Computed values

amorphous SiO2 of ordinary density, built by bond switching, one H2O molecule, at one cell's lowest site, centred 2.11 Å from the nearest atom of the undisturbed glass, closest contact H to O 1.83 Å by r2SCAN+rVV10 (remark: not checked against measurements; the glass is a bond-switching model) -> gas insertion energy E$_{ins}$ (w.r.t. the free gas, negative for binding) -0.63 eV, zero-point vibrational energy (ZPVE) correction to the solution energy 0.15 eV
gaseous SiOI2⁺, doublet, cation of: diiodooxosilicon by ωB97X-D3(BJ) -> harmonic wavenumber of normal mode 1 of 6 in order of increasing frequency 89 1/cm, harmonic wavenumber of normal mode 2 of 6 in order of increasing frequency 109 1/cm, harmonic wavenumber of normal mode 3 of 6 in order of increasing frequency 204 1/cm, harmonic wavenumber of normal mode 4 of 6 in order of increasing frequency 288 1/cm, harmonic wavenumber of normal mode 5 of 6 in order of increasing frequency 564 1/cm, harmonic wavenumber of normal mode 6 of 6 in order of increasing frequency 945 1/cm
gaseous InBr3(NCMe)⁺, doublet, cation of: (acetonitrile)tribromoindium by ωB97X-D3(BJ) -> shortest central atom–ligand distance d(In–Br) 2.379 Å, longest In–Br distance from the central atom to a ligand 2.522 Å, In–N interatomic distance 2.187 Å, smallest Br–In–Br bond angle 71 deg, largest Br–In–Br bond angle 132 deg, Br-In-N bond angle (min.) 103 deg
surface reaction RuCl₂(CO)₃(ads) + AlH₂(ads) → RuCl(CO)₃(ads) + AlH₂Cl(ads) on Ru(0001) by harmonic transition-state theory on optB88-vdW//rev-vdW-DF2 (remark: the same calculation in rev-vdW-DF2 missed its lab check on barriers; the barrier may be too low, as DFT didn't follow the whole path) -> log10 k$_{fwd}$ (s⁻¹ per site, unit coverages) at 200 °C 10.2, log10 k$_{fwd}$ (s⁻¹ per site, unit coverages) at 300 °C 10.6, log10 k$_{fwd}$ (s⁻¹ per site, unit coverages) at 400 °C 10.9, log10 k$_b$ (s⁻¹ per site, unit coverages) at 300 °C 2.0
the reaction EtCpH* → (EtCp)* + H* on Ni/Si-terminated NiSi(010) (axes b < a < c), EtCpH: 1-ethylcyclopentadiene by harmonic transition-state theory on rev-vdW-DF2 (remark: this method missed its lab check on barriers) -> lg(k$_{fwd}$/s⁻¹) at 200 °C 4.6, lg(k$_{fwd}$/s⁻¹) at 300 °C 6.2, lg(k$_{fwd}$/s⁻¹) at 400 °C 7.3, log10 k$_b$ (s⁻¹ per site, unit coverages) at 300 °C 6.0, log10 of the probability of reaction per surface impingement from the gas at 300 °C 0.0
a free-standing (100) film of 8 cation layers cut from tetragonal (P42/nmc) HfO2, indexed on a 3.6 × 3.6 × 5.2 Å cell, with 1 × (O replaced by 2 Cl) on each face per 37 Å² cell by one-shot HSE06 on r2SCAN+rVV10 orbitals and geometries (remark: not checked against measurements) -> parent-crystal ΔE vs. bulk monoclinic (P21/c) 155.5 meV per cation
Si dangling-bond defect backed by Ge, O and Si, one each, near the interface of HfO$_2$/SiO$_2$ on Si$_{0.5}$Ge$_{0.5}$(001) strained to Si, 0.4 Å into the Si0.5Ge0.5 from interface 4, the lower (001) face of Si0.5Ge0.5 against SiO2, total charge +1, reaction: Si-H + H on an anion → bare Si + H2 by HSE06 + transition-state theory with a kT/h prefactor (remark: one path at one site in one model; this method missed its lab check) -> decadic logarithm of the ZPVE-corrected rate constant of the reverse reaction in s⁻¹ at 125 °C 5.0, decadic logarithm of the ZPVE-corrected rate constant of the reverse reaction in s⁻¹ at 400 °C 8.5
Σ3 (110) twist grain boundary in rock-salt TaC by PBEsol + Landauer transport (remark: the same calculation in r2SCAN missed its lab check on pure metals' clean boundaries) -> area-normalized resistance 1.47 fΩ m², mean electron reflectance 61.2 %, areal Landauer conductance 0.4166 ×10¹⁵ S/m²
CH$_3$N adsorbate on Al$_3$Ti(110), Al-terminated by RPBE//rev-vdW-DF2 (remark: the same calculation in rev-vdW-DF2 missed its lab check) -> formation energy relative to CH$_4$(g), NH$_3$(g) and H$_2$(g) 0.67 eV
F on O's site in amorphous In-Ga-Zn oxide (In:Ga:Zn = 3:1:2), at an O site originally bonded to Zn at 1.93 Å, Zn at 1.94 Å, In at 2.05 Å by DD-PBE0 (remark: a learned potential made the glass; not checked against measurements; one site in one model) -> E$_{CBM}$ - E(+1/-1) -0.62 eV
cubic rhodium aluminide (RhAl) [#221], isolated 0.63 nm thick (110) slab, 3 atomic layers, 300 K, current along [1-10] by RPBE on rescaled r2SCAN geometries (remark: not checked against measurements) -> ballistic electrical conductance per unit width with a rigid -0.2 eV shift of the Fermi level 4.37 G₀/nm, ballistic electrical conductance per unit width with a rigid -0.1 eV shift of the Fermi level 4.96 G₀/nm, ballistic electrical conductance per unit width with a rigid +0.1 eV shift of the Fermi level 6.14 G₀/nm, ballistic electrical conductance per unit width with a rigid +0.2 eV shift of the Fermi level 7.29 G₀/nm
Pt (111), bare, MoCl5 adsorbed on a full inhibitor layer of 3-hexyne (bound by hexyne → C6H9* + ½ H2; 3.0 per nm²), 1.67 nm² cell by r2SCAN+rVV10 (remark: the adsorbed precursor is ionized, so this holds only at about one per cell) -> minimum interatomic distance between Cl of the adsorbed molecule and H of the inhibitor layer 2.65 Å, vertical distance of the precursor's Mo above the undisturbed layer's highest heavy atom 2.0 Å, net Bader charge of the adsorbed molecule -0.76 e
cubic diamond (carbon), arsenic on a lattice site neighboring oxygen on a lattice site, in its lowest form at each charge by HSE06 (remark: the pair may not be bound) -> E(+2/+1) - E$_{VBM}$ 0.34 eV, rate of change with pressure of E$_T$ − E$_V$ for the (+2/+1) level -6 meV/GPa, ∂(E$_{CBM}$ − ε(+2/+1))/∂P 11 meV/GPa
wurtzite gallium mononitride, substitutional iron on the gallium site neighboring a vacant nitrogen site, charge +3, spin 5/2, about C3v symmetry, nucleus: Ga with 4 N at 1.93 to 1.95 Å, 5.0 Å from the atom with the most spin, mean of 3 alike by r2SCAN on HSE06 geometries (remark: the isotropic part lacks core polarization; in a test radical the isotropic part was over 25% off the all-electron value) -> gallium-69 contact hyperfine constant 0.54 MHz, ⁶⁹Ga anisotropic hyperfine parameter b (A∥ = a + 2b) 0.14 MHz
layered hexagonal (held flat) GaN with Ca on 16.7% of the cation sites and Si on 16.7% of the cation sites, stress-free, one quasi-random Ga32Ca8Si8N48 cell by r2SCAN+rVV10 -> effective coordination number of N 3.2, mean bond distance of N to its bonded neighbours 1.919 Å
amorphous InGaZnO4, Zn atom (bonded to 4 O; 3.95 Å from the defect) at an O vacancy holding one H (charge +1; as H on metal; the missing O was bonded to 1 In, 1 Ga and 1 Zn; nearest metals Zn at 2.0 Å, Ga at 2.0 Å, In at 2.5 Å, Ga at 2.7 Å and Ga at 3.1 Å) by LAK on r2SCAN geometries (remark: such values missed their lab check; a learned potential made the glass) -> zinc-67 quadrupolar coupling C_Q 29.1 MHz
pre-reactive complex for gas-phase ligand exchange between SiH$_2$Cl$_2$ and Al(C$_2$H$_5$)$_3$ to form SiHCl$_2$CH$_2$CH$_3$ and AlH(C$_2$H$_5$)$_2$, singlet by ωB97X-D3(BJ) -> silicon–hydrogen distance for the bond that the reaction cleaves 1.47 Å, Mayer bond order (MBO) of the Si–H bond cleaved during the reaction 0.94, aluminum–carbon distance for the bond that the reaction cleaves 1.97 Å, Mayer bond order (MBO) of the Al–C bond cleaved during the reaction 1.00, Si-C bond distance (bond that forms during the reaction) 3.45 Å, Si-C MBO (bond formed on reaction) 0.02
the reaction W(C2H5)Cl4* → W(C2H4)Cl4* + H* on W(110) by r2SCAN+rVV10//rev-vdW-DF2 (remark: this method puts whole depositions too far uphill) -> energy of reaction with all species adsorbed separately -1.12 eV
third transition state in the aqueous cleavage of the Si-N bond of Si(OH)-NH at a corner of the cage Si4(NH)6, whose other corners bear H (a cluster model of silicon nitride) by F⁻, 3 further explicit waters, etchant at 1 mol/L, associative path; at this point: Si-N breaks by ωB97M-V/SMD//B3LYP-D4 -> Wiberg bond index of the Si–N bond to the leaving group 0.23, IAO-derived charge of the silicon center 1.83 e, intrinsic atomic orbital (IAO) charge of the departing nitrogen -1.00 e
B–Fe pair (neutral atoms, isolated), lowest electronic state found, head-on collision, by centre-of-mass energy by scalar-relativistic Hartree-Fock (remark: not checked against measurements) -> apsis of the collision at 3000 eV 0.192 Å
cubic PtCu$_3$ intermetallic [#221], r2SCAN structure by r2SCAN + spin-orbit coupling -> Fermi velocity averaged over the Fermi surface 7.60 ×10⁵ m/s
alpha-Ga2O3 [R-3c], Mo on Ga's site by r2SCAN (remark: this charge state isn't settled) -> r$_{min}$(Mo–O), charge state q = +3 1.82 Å, molybdenum displacement from the lattice site in the +3 charge state 0.04 Å, r$_{min}$(Mo–O), charge state q = +2 1.82 Å, molybdenum displacement from the lattice site in the +2 charge state 0.06 Å, r$_{min}$(Mo–O), charge state q = +1 1.97 Å, molybdenum displacement from the lattice site in the +1 charge state 0.05 Å
bixbyite diindium trioxide [#206], substitutional copper on the indium site, S6-symmetric In site, charge +2, no free-carrier scattering, 1e20 defects/cm³ by r2SCAN + T-matrix and Boltzmann transport (remark: this method missed its lab check on dopants that give free carriers; the defect's scattering is probably a little low; sensitive to a small gap between the defect's levels) -> phononic thermal conductivity k$_{ph}$ at 200 K 19.6 W m⁻¹ K⁻¹, phononic thermal conductivity k$_{ph}$ at 400 K 8.97 W m⁻¹ K⁻¹, phononic thermal conductivity k$_{ph}$ at 600 K 6.06 W m⁻¹ K⁻¹
reaction Al(CH3)3(g) + RuO4(g) → RuAl(s) + 3/2 C2H6(g) + 2 O2(g) by r2SCAN+rVV10//rev-vdW-DF2 (remark: this method missed its lab check, putting depositions too far uphill) -> reaction energy from total electronic energies 0.38 eV, thermodynamic driving force as ΔG of reaction at 200 °C, each gas at 1 bar -0.23 eV, thermodynamic driving force as ΔG of reaction at 300 °C, each gas at 1 bar -0.37 eV, thermodynamic driving force as ΔG of reaction at 400 °C, each gas at 1 bar -0.51 eV